{"formula": "Ga3La2Si2", "sg": "C2/m", "xc": "DFT (r2SCAN)", "lanthanum electric field gradient (Vzz) [×10²¹ V/m²]": 3.67, "EFG asymmetry parameter η at the La site": 0.09, "magnitude of CQ(La) [MHz]": 18.3, "highest nuclear quadrupole resonance frequency of lanthanum [MHz]": 3.91, "silicon electric field gradient (Vzz) [×10²¹ V/m²]": 2.00, "EFG asymmetry parameter η at the Si site": 0.95}
{"formula": "LaMn2O12Sr3Ti2", "sg": "R-3m", "xc": "r²SCAN+U", "lanthanum electric field gradient (Vzz) [×10²¹ V/m²]": -5.53, "EFG asymmetry parameter η at the La site": 0.02, "magnitude of CQ(La) [MHz]": 27.5, "highest nuclear quadrupole resonance frequency of lanthanum [MHz]": 5.90, "manganese electric field gradient (Vzz) [×10²¹ V/m²]": -3.08, "EFG asymmetry parameter η at the Mn site": 0.16}
{"formula": "Au2MgSi2Sr", "sg": "P-3m1", "xc": "DFT (r2SCAN)", "strontium electric field gradient (Vzz) [×10²¹ V/m²]": -0.55, "EFG asymmetry parameter η at the Sr site": 0.00, "magnitude of CQ(Sr) [MHz]": 4.03, "highest nuclear quadrupole resonance frequency of strontium [MHz]": 0.672, "magnesium electric field gradient (Vzz) [×10²¹ V/m²]": 0.47, "EFG asymmetry parameter η at the Mg site": 0.00}
{"formula": "Ga3Nb12Sn", "sg": "Pmmm", "xc": "DFT (r2SCAN)", "tin electric field gradient (Vzz) [×10²¹ V/m²]": 2.53, "EFG asymmetry parameter η at the Sn site": 0.69}